## 2H-TaLiS2
r2SCAN shifted to the HSE06 gap results
ordinary refractive index at 589 nm: 4.67
nc(589 nm): 2.98

## rhombohedral Y2CS (#160)
r2SCAN shifted to the HSE06 gap results
ordinary refractive index at 589 nm: 3.06
nc(589 nm): 3.55

## rhombohedral TiGeO3 (#148)
r2SCAN+U+rVV10 shifted to the HSE06 gap results
ordinary refractive index at 589 nm: 2.61
nc(589 nm): 2.37

## monoclinic InMnKBr4 (#11)
r2SCAN+U+rVV10 shifted to the HSE06 gap results
b-axis refractive index at 589 nm: 1.95
index of refraction at 589 nm approximately perpendicular to the bc-plane: 1.99
principal refractive index at 589 nm (axis inclined 6° to c): 2.02

## orthorhombic VP4O12 (#60)
r2SCAN+U shifted to the HSE06 gap results
refractive index along the a axis at 589 nm: 1.69
b-axis refractive index at 589 nm: 1.66
nc(589 nm): 1.77

## Ca4Th3PuN8 (R-3m)
r2SCAN shifted to the HSE06 gap results
ordinary refractive index at 589 nm: 2.99
nc(589 nm): 2.68

## orthorhombic TiCoFrOF5 (#74)
r2SCAN+U shifted to the HSE06 gap results
refractive index along the a axis at 589 nm: 1.94
b-axis refractive index at 589 nm: 1.65
nc(589 nm): 1.65

## rhombohedral Mn3K2Br2Cl6 (#166)
r2SCAN+U+rVV10 shifted to the HSE06 gap results
ordinary refractive index at 589 nm: 1.76
nc(589 nm): 1.75

## monoclinic FeMg2I6 (#12)
r2SCAN+U+rVV10 shifted to the HSE06 gap results
principal refractive index at 589 nm (axis inclined 4° to c): 2.13
index of refraction at 589 nm approximately perpendicular to the bc-plane: 2.18
b-axis refractive index at 589 nm: 2.20

## trigonal Ni3P2Se8 (#164)
r2SCAN+rVV10 shifted to the HSE06 gap results
ordinary refractive index at 589 nm: 3.81
nc(589 nm): 3.99

## trigonal CrTeI (#156)
r2SCAN+rVV10 shifted to the HSE06 gap results
ordinary refractive index at 589 nm: 3.84
nc(589 nm): 3.01

## SrSbF5 (Pbcm)
r2SCAN shifted to the HSE06 gap results
refractive index along the a axis at 589 nm: 1.61
b-axis refractive index at 589 nm: 1.61
nc(589 nm): 1.66